DFT results

When a neutral v_{Al} center (site 1 of 4) in Ti3Al7 in P-1, No. 2 (30-atom cell, Al-rich) is calculated with DFT-LDA (remark: doubtful: it includes the strain energy of another functional's geometry), the defect formation energy is 1.98 eV.
We ran OFR2 on a neutral v_{Fe} center (14-fold site) in TiTa2Fe3 in P4/mmm, No. 123 (24-atom cell, from the pure elements) (remark: doubtful: it includes the strain energy of another functional's geometry) and found that its defect formation energy is 1.88 eV.